Compound	Symmetry	Case	experiment	Theory	Theoretical lowest direct band-gap energy E_dir [eV]
CaSn2S3	I4/mmm	+1.5% uniaxial strain along [100], other dimensions held	-	DFT (PBEsol)	0.231
zinc silicate phase II	-	pressurized to 9 GPa	Zn2SiO4 (willemite, R-3) at ambient pressure: band gap = 5.4 eV	DD-r²SCANH	6.746